{"compound": "clean Ru(0001) compared with amorphous SiO2 with an OH density of 4.1 nm⁻²", "system": "initial uptake of RuO4 after the inhibitor CF3COOH (100 Pa; a layer with a one-molecule gap in each cell wherever it stays), precursor partial pressure 10 Pa", "method": "transition-state theory on rev-vdW-DF2//r2SCAN+rVV10 (no better than guessing on published processes)", "remark": "this method missed its lab check on sticking probabilities; first steps on ideal surfaces, not a film's selectivity; one patch of a glass that a learned potential made; the limits are for a further step that takes 1 s or no time; the slab has a lower form; this approach missed its lab check on selectivity", "lower limit of log10 of the uptake rate on Ru(0001) over that on SiO2 (150 °C)": -3.5, "upper limit of log10 of the uptake rate on Ru(0001) over that on SiO2 (150 °C)": 9.0}